formula, system, theory, remark, result
[ZrCl3(OH)(H2O)2] = [ZrCl3(OH)2(H2O)]⁻ + H⁺ in aqueous solution, -, ωB97M-V/C-PCM//B3LYP-D4 with no outer waters and a literature proton hydration energy, the same calculation in ωB97M-V/SMD missed its lab check, acidity constant pK_a at 25 °C -2.9
aqueous-phase deprotonation step [Pb(OH)2(H2O)2] → [Pb(OH)3]⁻ + H2O + H⁺, -, ωB97M-V/C-PCM//B3LYP-D4 with no outer waters and a literature proton hydration energy, the same calculation in ωB97M-V/SMD missed its lab check, acidity constant pK_a at 25 °C 12.3
the aqueous equilibrium [NbO(OH)4(H2O)]⁻ ⇌ [NbO2(OH)3]²⁻ + H2O + H⁺, -, r²SCAN-D4/SMD//B3LYP-D4 with no outer waters and a literature proton hydration energy, the same calculation in ωB97M-V/SMD missed its lab check; the method's mean absolute error on like measurements is 4.0 log units, acidity constant pK_a at 25 °C 16.1
aqueous protolytic equilibrium [Cr(OH)(H2O)5]²⁺ ⇄ [Cr(OH)2(H2O)4]⁺ + H⁺, -, r²SCAN-D4/SMD//B3LYP-D4 with 12 explicit outer waters, the same calculation in ωB97M-V/SMD missed its lab check; the method's mean absolute error on like measurements is 2.6 log units, acidity constant pK_a at 25 °C 3.1
acid dissociation [ScCl(H2O)7]²⁺ ⇌ [ScCl(OH)(H2O)4]⁺ + 2 H2O + H⁺ in water, -, ωB97M-V/SMD//B3LYP-D4 with 12 explicit outer waters, this method missed its lab check; the method's mean absolute error on like measurements is 1.6 log units, acidity constant pK_a at 25 °C 2.3; standard-state reaction Gibbs free energy (25 °C) 13.4 kJ/mol
aqueous-phase conversion of [Cu(C2HO4)(H2O)5]⁺ to [Cu(C2O4)(H2O)4] with release of H2O and H⁺, "ligand, in any protonation state: oxalate", PBE0-D3(BJ)/SMD//B3LYP-D4 with no outer waters and a literature proton hydration energy, the same calculation in ωB97M-V/SMD missed its lab check; the method's mean absolute error on like measurements is 4.1 log units, acidity constant pK_a at 25 °C -3.4
[Ti(C2H4NO2)(OH)3(H2O)] = [TiO(C2H4NO2)(OH)2(H2O)]⁻ + H⁺ in aqueous solution, "ligand, in any protonation state: glycinate", LC-ωPBE-D3(BJ)/SMD//B3LYP-D4 with no outer waters and a literature proton hydration energy, the same calculation in ωB97M-V/SMD missed its lab check; the method's mean absolute error on like measurements is 4.1 log units, acidity constant pK_a at 25 °C 9.2
the aqueous equilibrium CH4S ⇌ CH3S⁻ + H⁺, "ligand, in any protonation state: methanethiolate", ωB97M-V/SMD//B3LYP-D4 with no outer waters and a literature proton hydration energy, this method missed its lab check; the method's mean absolute error on like measurements is 3.0 log units, acidity constant pK_a at 25 °C 19.1; standard-state reaction Gibbs free energy (25 °C) 108.9 kJ/mol
the aqueous equilibrium [Ni(OH)(H2O)5]²⁺ ⇌ [Ni(OH)2(H2O)4]⁺ + H⁺, -, ωB97M-V/SMD//B3LYP-D4 with no outer waters and a literature proton hydration energy, "this method missed its lab check; the method's mean absolute error on like measurements is 4.1 log units; a ligand is largely a radical, so the oxidation state is only formal", acidity constant pK_a at 25 °C 1.2; standard-state reaction Gibbs free energy (25 °C) 6.7 kJ/mol
loss of H⁺ and 2 H2O from [VOF(OH)(H2O)3]⁺ in water to give [VOF(OH)2], -, LC-ωPBE-D3(BJ)/SMD//B3LYP-D4 with no outer waters and a literature proton hydration energy, the same calculation in ωB97M-V/SMD missed its lab check; the method's mean absolute error on like measurements is 4.1 log units, acidity constant pK_a at 25 °C -9.3
aqueous protolytic equilibrium [Pb(NH2OH)(H2O)5]²⁺ ⇄ [Pb(NH2OH)(OH)(H2O)4]⁺ + H⁺, "ligand, in any protonation state: hydroxylamine", LC-ωPBE-D3(BJ)/SMD//B3LYP-D4 with no outer waters and a literature proton hydration energy, the same calculation in ωB97M-V/SMD missed its lab check; the method's mean absolute error on like measurements is 4.1 log units, acidity constant pK_a at 25 °C 8.1
[MnO2(OH)2] = [MnO3(OH)]⁻ + H⁺ in aqueous solution, -, PBE0-D3(BJ)/SMD//B3LYP-D4 with no outer waters and a literature proton hydration energy, the same calculation in ωB97M-V/SMD missed its lab check; the method's mean absolute error on like measurements is 4.1 log units, acidity constant pK_a at 25 °C -0.2